Crystal	Space group	System	Method	Remark	Result
rutile SnO2	-	As atom occupying an O lattice site	HSE06	a further charge may be stable; not checked against measurements	highest thermodynamically stable charge state 5 e
ZnInGaO4	R3m	Ca atom occupying an In lattice site	r2SCAN with HSE06 band edges	a further charge may be stable; this method missed its lab check	highest thermodynamically stable charge state 0.00 e; lower limit of the stable charge states -1 e
ZrO2	Pca2_1	Sb atom occupying a Zr lattice site	DD-RSH-CAM	this method missed its lab check	highest thermodynamically stable charge state 1 e; lower limit of the stable charge states -1 e
ordered In0.125Al0.875N	Cm	Y atom occupying an In lattice site, atomically ordered alloy	r2SCAN with HSE06 band edges	-	highest thermodynamically stable charge state 1 e; lower limit of the stable charge states 0.00 e
CuAu-I Ga0.5Al0.5As	-	Be atom occupying a Ga lattice site, atomically ordered alloy	HSE06	not checked against measurements	highest thermodynamically stable charge state 0.00 e; lower limit of the stable charge states -1 e
zinc-blende CdS	F-43m	interstitial C	DD-RSH-CAM	a lower state may be missing; this method missed its lab check	highest thermodynamically stable charge state 4 e; lower limit of the stable charge states 0.00 e
2H-MoS2	P6_3/mmc	Co at an interstitial site	HSE06	a lower state may be missing; this method missed its lab check	highest thermodynamically stable charge state 1 e
GeAsSe	Pnna	interstitial H	r2SCAN+rVV10 with HSE06 band edges	a lower state may be missing	highest thermodynamically stable charge state 1 e; lower limit of the stable charge states -1 e
beta-Si3N4	P6_3/m	H at an interstitial site	DD-RSH-CAM	a lower state may be missing; this method missed its lab check	highest thermodynamically stable charge state 1 e; lower limit of the stable charge states -1 e
3C-SiC	F-43m	Ta on Si's site	r2SCAN with HSE06 band edges	a further charge may be stable	highest thermodynamically stable charge state 1 e; lower limit of the stable charge states 0.00 e
tetragonal BaTiO3	-	W atom occupying a Ba lattice site	r2SCAN with HSE06 band edges	the perfect host is probably unstable at 0 K; a further charge may be stable	highest thermodynamically stable charge state 4 e; lower limit of the stable charge states 1 e
rutile TiO2	P4_2/mnm	Cu at an interstitial site	HSE06	a further charge may be stable; a lower state may be missing; this method missed its lab check	highest thermodynamically stable charge state 3 e; lower limit of the stable charge states 0.00 e